DFT results

Q: What does transition-state theory on rev-vdW-DF2//r²SCAN+rVV10 give for the reaction Hacac → acac* + H* (by O-H scission; Hacac = acetylacetone (enol)) on clean cobalt (0001) surface (0.84 nm² supercell, gas pressure 10 Pa) (remark: this method missed its lab check on sticking probabilities; with estimated vibrations)?
A: The log10 of the rate constant of the reaction from the adsorbed state in s⁻¹ (250 °C) is 8.4.

Q: What does r²SCAN+rVV10//rev-vdW-DF2 give for SiHF surface species on a TaSi$_{2}$(10$\bar{1}$2) slab with silicon termination (remark: the same calculation in rev-vdW-DF2 missed its lab check; the surface itself rearranges)?
A: The formation energy (against HF(g), SiH4(g) and H2(g)) is -2.03 eV.

Q: What does r²SCAN+rVV10 give for Al-substituted rutile TiO$_{2}$ (16-f.u. supercell, 2 Al_Ti, 1 oxygen vacancy) (lowest arrangement found, (110) film at -2% biaxial strain, space group Fmm2, the ideal rutile cell's axes a ≤ b) (remark: not checked against measurements; the rutile cell can't hold a distortion that may lower it; for one orientation of the dopants; the cell is polar, so this may be a frozen ferroelectric's response; undoped rutile TiO2 comes out much too soft; includes local shifts around the defects)?
A: The ionic polarization from formal charges is 1.0 μC/cm².

Q: What does r²SCAN-D4/SMD//B3LYP-D4 give for hydrolytic cleavage of the silicon–oxygen bond of the low-k organosilicate model compound Si(CH$_{3}$)$_{2}$(OH)-OSi(OH)$_{3}$ by H$_{3}$O⁺ in aqueous acid (3 extra explicit H2O, [etchant] = 1 M, associative pathway) (remark: this method missed its lab check; probably too high, as the hydronium must stay beside the bond)?
A: The Gibbs energy barrier at 25 °C (largest rise from the reactants or any minimum reached first) is 100.0 kJ/mol and the log10 of the Eyring rate per bond in s⁻¹ (25 °C, 1 mol/L of etchant) is -4.7.